Calculated properties

* HN(CH3)2 on clean Ru(10-10), non-dissociative adsorption, θ = 1.09 nm⁻²: r2SCAN+rVV10 deformation energy of the surface 0.02 eV, deformation energy of the adsorbate 0.03 eV, interaction energy of the deformed adsorbate and surface -1.85 eV, nonlocal dispersion term of the adsorption energy -0.39 eV